First-principles data

AuPSe (Pca2₁, No. 29) was studied in r²SCAN+rVV10, where its elastic constant (C11) equals 35.2 GPa, its elastic constant (C12) equals 23.8 GPa, its elastic constant (C13) equals 32.1 GPa, its elastic constant (C22) equals 183 GPa, its elastic constant (C23) equals 26.6 GPa and its elastic constant (C33) equals 157 GPa.

Tl₂Co₃F₈ (C2/m, No. 12) was studied in HSE06, where its theoretical band gap equals 4.20 eV.

MnAu2Zn3 (Cmmm) was studied in r2SCAN, where its mean Bader charge (Mn) equals 0.74 e, its mean Bader charge (Au) equals -0.83 e and its mean Bader charge (Zn) equals 0.30 e.

Within HSE06, Li₃Pm₂SmS₆ (C2/m, No. 12) (remark: 4f levels left out) is found to have a theoretical band gap of 2.66 eV.